Computed values

Formula, Space group, Case, Theory, Result
cubic ordered Mg0.75Cd0.25Te, "P-43m, No. 215", under 1 GPa pressure, DFT-PBEsol, lowest optical phonon at the zone centre (negative if imaginary) 36.73 cm⁻¹; mean lattice thermal conductivity at 300 K 4.524 W/(m K); mean lattice thermal conductivity at 300 K with a single isotope of each element 4.600 W/(m K)
hexagonal Nb3N, "P-6m2, No. 187", -, PET-MAD-S 1.6 (machine-learned potential), lowest optical phonon at the zone centre (negative if imaginary) -62.48 cm⁻¹
triclinic ordered Cd0.5Zn0.5I1.5Br0.5, "P1, No. 1", -, r2SCAN+D3(BJ), lowest optical phonon at the zone centre (negative if imaginary) 30.19 cm⁻¹
K2YO6I, Fm-3m, +1% biaxial strain in the (001) plane, DFT-PBEsol, lowest optical phonon at the zone centre (negative if imaginary) 99.27 cm⁻¹
orthorhombic PdSn2, "Pnnm, No. 58", -, MACE-MPA-0 (machine-learned potential), lowest optical phonon at the zone centre (negative if imaginary) 42.18 cm⁻¹
cubic NaMoIn2F6, "Fm-3m, No. 225", -, SevenNet-0 (machine-learned potential), lowest optical phonon at the zone centre (negative if imaginary) -78.09 cm⁻¹
hexagonal TiRu3, "P63/mmc, No. 194", -, DFT-PBEsol, lowest optical phonon at the zone centre (negative if imaginary) 103.7 cm⁻¹; resistivity from phonons at 300 K (in the basal plane) 49.02 μΩ cm; resistivity from phonons at 300 K (along c) 27.18 μΩ cm; electron-phonon coupling constant λ 0.962; electrons' mean free path at 300 K 2.138 nm
trigonal ZrTiPtS6, "P3m1, No. 156", -, HSE06+D3(BJ), lowest optical phonon at the zone centre (negative if imaginary) 35.49 cm⁻¹